DFT results

GGA-PBEsol gives Sn replacing Sb (SnSb) in rhombohedral Al2 In2 P3 Sb1 (R3m) (1 in 4) a near-Fermi-level density of states (DOS, window half-width ≈ 0.4 eV) of 0.111 states/eV per atom.
r2SCAN meta-GGA predicts that the (100) surface of Hf3Te (I-4) (11.1 Å film) has a surface energy of 1.7 J/m2.
MACE-MPA-0+D3(BJ) (machine-learned potential) predicts that trigonal SbSeBr (antimony selenide bromide) (P3m1) has a polycrystalline shear modulus in the Voigt-Reuss-Hill approximation of 9.87 GPa, a Young's modulus (Voigt–Reuss–Hill average) of 25.24 GPa, a c11 of 47.17 GPa, a c12 of 22.48 GPa, a c13 of 8.24 GPa and a c33 of 20.39 GPa.
GGA-PBEsol predicts that orthorhombic ordered ZrIn0.5Al0.5 (Pmmm) has a near-Fermi-level density of states (DOS, window half-width ≈ 0.2 eV) of 0.743 states/eV per atom and a Fermi velocity averaged over the Fermi surface of 4.004 10⁵ m/s.
HSE06 hybrid DFT gives Sb replacing Sn (SbSn) in monoclinic Ge1 Mg2 O8 Sn2 (C2/m) (1 in 4) an energy of substitution of 2.4 eV.
HSE06 hybrid DFT gives tetragonal Ag1 Br4 Cs2 Li1 (P4mm) an E_f of -1.6 eV atom⁻¹.
r2SCAN+SOC predicts that Hf replacing Sr (HfSr) (site 3 of 3) in monoclinic Ca1 Sr5 Zn6 (C2/m) (1 in 15) has a near-Fermi-level density of states (DOS, window half-width ≈ 0.4 eV) of 0.693 states/eV per atom.
PET-OMat-S (machine-learned potential) predicts that trigonal Au1 Co1 Cu1 Sn3 (P-3m1) has a volume of 20 A^3/atom.
r2SCAN+SOC gives tetragonal Sn1 Te3(100) (P4/nmm) (6.6 Å film) (remark: doubtful: it includes the strain energy of another functional's geometry) a surface energy of 0.2 J/m2.
HISS gives Bi replacing Ta (BiTa) in L12 TaIr3 (Pm-3m) (1 in 8) a near-Fermi-level density of states (DOS, window half-width ≈ 0.4 eV) of 0.201 states/eV per atom.
r2SCAN meta-GGA gives KMg2Cd2As3 (R-3m) a unit-cell parameter a of 4.447 Å and a lattice constant c of 35.95 Å.
HISS gives Zn substituting for Al in Ta3Ru4Al (P4/mmm) (1 in 4) a near-Fermi-level density of states (DOS, window half-width ≈ 0.4 eV) of 0.349 states/eV per atom.